Within HSE, the Hᵢ-Zn_Al complex in wurtzite aluminum nitride (P6₃mc, #186) is found to have a pair binding energy (Fermi energy at the valence band edge, isolated defects minus complex) of 0.35 eV, a pair binding energy (Fermi energy at mid-gap, isolated defects minus complex) of 1.29 eV, a pair binding energy (Fermi energy at the conduction band edge, isolated defects minus complex) of -0.40 eV and a pair binding energy (neutral pair from neutral constituents, isolated defects minus complex) of 4.46 eV.
Within HSE, C on Si's site next to interstitial O in zinc-blende SiGe (F-43m) (an ordered alloy) (remark: C_Si–O_i(0) can rearrange into a lower defect; C_Si(0) can rearrange into a lower defect) is found to have a pair binding energy (Fermi energy at the valence band edge, isolated defects minus complex) of 0.46 eV, a pair binding energy (Fermi energy at mid-gap, isolated defects minus complex) of 0.46 eV, a pair binding energy (Fermi energy at the conduction band edge, isolated defects minus complex) of 0.46 eV and a pair binding energy (neutral pair from neutral constituents, isolated defects minus complex) of 0.46 eV.